DFT results

We ran ωB97X-D3(BJ) on the gas-phase oxidative-addition pathway from Co(CO)2(NO) + HCl to CoHCl(CO)2(NO) (remark: spin-contaminated) and found that its first reactant's Hirshfeld charge on cobalt is 0.10 e.